Computed values

1. Zn3Ni4Mn in R-3m: r²SCAN optical reflectivity R at 450 nm 46 %, optical reflectivity R at 550 nm 55 %, optical reflectivity R at 633 nm 57 %, optical reflectivity R at 650 nm 57 %